[r²SCAN] orthorhombic BaRh2Zn5 [Immm, no. 71]: shortest Rh–Zn bond length = 2.42 Å, shortest Ba–Rh bond length = 3.49 Å
[r²SCAN] LaYGe3 [Cmcm]: interband contribution to ε2 at 3 eV = 15, interband contribution to ε2 at 5 eV = 8.5